Calculated properties

[HSEsol] AlB2N3 [Imm2], (100) surface, 8.2 Å film: conduction band minimum below the vacuum level = 2.9 eV
[r2SCAN+rVV10] SnO [No. 31], freestanding sheet, 2-layer: conduction band minimum below the vacuum level = 3.2 eV [expt.: SnO (P4/nmm): electron affinity 3.8 eV (printed film about 4 nm thick, UPS)]
[GGA-PBEsol] alpha-quartz BeF2(0001) slab, 8.7 Å thin film: conduction band minimum below the vacuum level = 2.6 eV
[PBE0@PBE] In4TeSe2S, sheet (remark: doubtful): conduction band minimum below the vacuum level = 3.9 eV